First-principles data

crystal, case, method, remark, result
amorphous Ga-Zn-O with Ga:Zn = 1:1, "Ga atom (bonded to 5 O at 1.86 to 1.99 Å), undefected host, quenched structure no. 8", r2SCAN with semicore states, such values missed their lab check; a learned potential made the glass, ⁷¹Ga QCC (C_Q) 11.7 MHz
monoclinic Ga₂O₃, "H–Li defect pair (Hᵢ–Li_Ga), charge 0, spin 1/2, on the Ga site with 4 O at a mean 1.84 Å, about C1 symmetry, nucleus: Ga with 4 O at 1.83 to 1.86 Å, 3.28 Å from the atom with the most spin", r2SCAN on HSE06 geometries, -, Voronoi spin population of the atom -0.002 electrons